crystal	symmetry	case	theory	remark	result
SrMg5TeSe5	P1, No. 1	-	WC	doubtful: it includes the strain energy of another functional's geometry	formation energy per atom -1.37 eV atom⁻¹
Mg2Pd2Ga3	-	film with its surfaces parallel to the (001) planes, ca. 12 Å thick, in the ordered crystal's own setting, outermost Ga sites occupied by Zn	DFT-LDA	-	workfunction 3.70 eV
Zr3Te	-	film with its surfaces parallel to the (110) planes, approx. thickness 10 Å, Se instead of the outermost Te	DFT (PBEsol)	-	D(E) averaged from about 0.2 eV below to about 0.2 eV above E_F 1.211 states/eV per atom
EuRhSi3(100) surface	I4mm, No. 107	8.3 Å slab	DFT (PBEsol)	-	surface energy σ 1.35 J m-2
Nb5Si4	P6_3/mcm, No. 193	substitutional As impurity at the Si site (As_Si) (8-fold site), 1/16 substitution	SG4	-	substitutional energy 0.65 eV
Rh3Ni(110) surface	Pmmm, No. 47	4.3 Å slab	DFT-LDA	doubtful: it includes the strain energy of another functional's geometry	surface energy σ 2.71 J m-2
Ba2NiF6	-	film with its surfaces parallel to the (0001) planes, ca. 9 Å thick, in the ordered crystal's own setting, outermost Ba sites occupied by Pb	hybrid DFT (HSE06)	-	net magnetization 0.22 μB/atom
Ba2Ga3Si(11-20) surface	P-6m2, No. 187	6.5 Å slab	hybrid DFT (HSE06)	-	workfunction 3.09 eV